Calculated properties

Q: What does r2SCAN meta-GGA give for CsBaRhF6 (F-43m)?
A: The occupation n_2p per F atom is 5.7 and the DOS-weighted average of E − E<sub>VBM</sub> over occupied F 2p states is -3.98 eV.

Task: estimate the r2SCAN+U result for Tl2UCl6 (P21/c).
Answer: occupation n_3p per Cl atom 5.3 and DOS-weighted average of E − E<sub>VBM</sub> over occupied Cl 3p states -2.47 eV

Q: What does r2SCAN+rVV10 give for C<sub>7</sub>H<sub>7</sub>N<sub>3</sub>O<sub>2</sub> (Pc)?
A: The occupation n_2p per N atom is 3.0 and the DOS-weighted average of E − E<sub>VBM</sub> over occupied N 2p states is -6.00 eV.

Q: What does r2SCAN meta-GGA give for YHfCo<sub>2</sub>Zn (Imm2)?
A: The occupation n_3d per Zn atom is 9.9 and the DOS-weighted average of E − E<sub>F</sub> over occupied Zn 3d states is -7.32 eV.

Task: estimate the r2SCAN meta-GGA result for La<sub>2</sub>Rh<sub>3</sub>GaGe<sub>4</sub> (P-4m2).
Answer: occupation n_5d per La atom 2.1, DOS-weighted average of E − E<sub>F</sub> over occupied La 5d states -2.57 eV, occupation n_4f per La atom 0.2, DOS-weighted average of E − E<sub>F</sub> over occupied La 4f states -1.71 eV, occupation n_4d per Rh atom 8.4 and DOS-weighted average of E − E<sub>F</sub> over occupied Rh 4d states -2.51 eV

Task: estimate the r2SCAN+rVV10 result for FrAmCl3 (I4/mcm).
Answer: occupation n_6d per Am atom 1.0, DOS-weighted average of E − E<sub>VBM</sub> over occupied Am 6d states -5.83 eV, occupation n_5f per Am atom 7.0, DOS-weighted average of E − E<sub>VBM</sub> over occupied Am 5f states -0.31 eV, occupation n_3p per Cl atom 5.5 and DOS-weighted average of E − E<sub>VBM</sub> over occupied Cl 3p states -5.43 eV

Task: estimate the r2SCAN meta-GGA result for TiCr<sub>2</sub>Ni<sub>9</sub> (P4/mmm).
Answer: occupation n_3d per Ti atom 3.0, DOS-weighted average of E − E<sub>F</sub> over occupied Ti 3d states -2.82 eV, occupation n_3d per Cr atom 5.1, DOS-weighted average of E − E<sub>F</sub> over occupied Cr 3d states -2.36 eV, occupation n_3d per Ni atom 8.8 and DOS-weighted average of E − E<sub>F</sub> over occupied Ni 3d states -2.12 eV

Task: estimate the r2SCAN meta-GGA result for UB12H12 (P31c).
Answer: occupation n_1s per H atom 0.9 and DOS-weighted average of E − E<sub>VBM</sub> over occupied H 1s states -7.66 eV

Q: What does r2SCAN meta-GGA give for Ru<sub>5</sub>PdAl<sub>6</sub> (Immm)?
A: The occupation n_4d per Ru atom is 7.7, the DOS-weighted average of E − E<sub>F</sub> over occupied Ru 4d states is -2.05 eV, the occupation n_4d per Pd atom is 9.3, the DOS-weighted average of E − E<sub>F</sub> over occupied Pd 4d states is -3.84 eV, the occupation n_3p per Al atom is 2.0 and the DOS-weighted average of E − E<sub>F</sub> over occupied Al 3p states is -3.74 eV.

Task: estimate the r2SCAN+rVV10 result for RbCuVTe<sub>3</sub> (P2<sub>1</sub>/m).
Answer: occupation n_5s per Te atom 1.8, DOS-weighted average of E − E<sub>VBM</sub> over occupied Te 5s states -11.00 eV, occupation n_5p per Te atom 4.7 and DOS-weighted average of E − E<sub>VBM</sub> over occupied Te 5p states -2.53 eV

Task: estimate the r2SCAN meta-GGA result for TaNiIr (Cmcm).
Answer: occupation n_5d per Ta atom 3.9, DOS-weighted average of E − E<sub>F</sub> over occupied Ta 5d states -3.20 eV, occupation n_3d per Ni atom 8.8, DOS-weighted average of E − E<sub>F</sub> over occupied Ni 3d states -1.87 eV, occupation n_5d per Ir atom 7.9 and DOS-weighted average of E − E<sub>F</sub> over occupied Ir 5d states -3.82 eV

Q: What does r2SCAN+rVV10 give for Bi<sub>2</sub>IrSe<sub>4</sub>Cl (C2/m)?
A: The occupation n_6s per Bi atom is 1.9, the DOS-weighted average of E − E<sub>VBM</sub> over occupied Bi 6s states is -10.37 eV, the occupation n_6p per Bi atom is 2.3, the occupation n_5d per Ir atom is 7.7, the DOS-weighted average of E − E<sub>VBM</sub> over occupied Ir 5d states is -2.38 eV and the occupation n_4p per Se atom is 4.4.